DFT results

When the (101̄0) facet of Zr₂TiN₃ (zirconium titanium nitride) (space group P3̄m1) (10.9 Å film) is calculated with DFT (LDA), the electronic DOS in a window of about ±0.2 eV centered on the Fermi energy is 0.428 states/eV per atom.

When the Ta-Nb-W-Co compound TaNbWCo₉ (space group R3m) is calculated with RPBE (remark: doubtful: it includes the strain energy of another functional's geometry), the enthalpy of formation is -0.10 eV per atom.

We ran GW (G0W0@PBEsol) on ordered MgTe₀.₅Se₀.₅ (space group P4̄m2) and found that its computed band gap is 3.10 eV.

When BPS₂O₂ (space group C2) is calculated with DFT (LDA), the CBM effective mass is 0.57 m₀.